Computed values

When Br at a vacancy trap site in cubic palladium (Pd) in No. 225 (equilibrated vacancies, P_HBr = P_H2 = 1 bar, provided no compound phase forms) is calculated with r2SCAN (remark: not checked against measurements; run without spin, though r2SCAN would give the crystal moments), the log10 of the equilibrium concentration of dissolved Br in atoms per host atom at 100 °C is -27.1, the log10 of the equilibrium concentration of dissolved Br in atoms per host atom at 400 °C is -16.7 and the log10 of the equilibrium concentration of dissolved Br in atoms per host atom at 800 °C is -11.7.
We ran r2SCAN on Br at a vacancy trap site in cubic platinum (Pt) in No. 225 (equilibrated vacancies, P_Br2 = 1 bar, provided no compound phase forms) (remark: not checked against measurements; run without spin, though r2SCAN would give the crystal moments) and found that its log10 of the equilibrium concentration of dissolved Br in atoms per host atom at 100 °C is -42.2, its log10 of the equilibrium concentration of dissolved Br in atoms per host atom at 400 °C is -24.8 and its log10 of the equilibrium concentration of dissolved Br in atoms per host atom at 800 °C is -16.7.
When Br at an interstitial site (Br_i) in cubic copper (Cu) in No. 225 (Br2 partial pressure of 1 bar, provided no compound precipitates) is calculated with RPBE on rescaled r2SCAN geometries (remark: not checked against measurements; the small cell strains the interstitial, raising its energy), the log10 of the equilibrium concentration of dissolved Br in atoms per host atom at 100 °C is -72.7, the log10 of the equilibrium concentration of dissolved Br in atoms per host atom at 400 °C is -41.7 and the log10 of the equilibrium concentration of dissolved Br in atoms per host atom at 800 °C is -27.2.